DFT results

compound  space group  system  theory  result
Fe₆Pt₂PdNi  P4mm  -  hybrid DFT (HSE06)  density of states within about 0.4 eV of the Fermi energy 0.326 states/eV per atom; spin polarization ratio near the Fermi energy -38.17 %; max. atomic spin moment ms 3.522 μB
Sc₄Au₂CuGa  R3̄m  (112̄0) slab, 9.4 Å thick  DFT (r2SCAN)  density of states within about 0.2 eV of the Fermi energy 0.592 states/eV per atom
Cs₂TeI₄  I4/mmm  -  DFT (PBEsol)  elastic stiffness coefficient c13 4.83 GPa; elastic stiffness coefficient c33 12.01 GPa; elastic stiffness coefficient c44 4.97 GPa; polycrystalline Poisson's ratio ν (Hill average) 0.246; longitudinal sound speed in the polycrystalline material 1.815 km s⁻¹; isotropic aggregate VS 1.053 km s⁻¹
Ba₂Zn₄InGe₃  P4̄m2  -  HSE03  density of states within about 0.4 eV of the Fermi energy 0.248 states/eV per atom
ScFeAl  Amm2  -  DFT (r2SCAN)  cell length a 8.432 Å; b 5.201 Å; unit-cell edge length c 8.868 Å
Sc₆PtSn₂  P31m  neutral Sc vacancy (13-fold site), supercell of 27 atoms  HSE12s  density of states within about 0.4 eV of the Fermi energy 0.777 states/eV per atom
Ca₃AuSn₃Ge₂  P31m  Na substitutional on Ca, 1 out of 9  hybrid DFT (HSE06)  density of states within about 0.4 eV of the Fermi energy 0.327 states/eV per atom
Zr₃FeCu  C2/m  (100) slab, 7.8 Å thick  hybrid DFT (HSE06)  work function 2.77 eV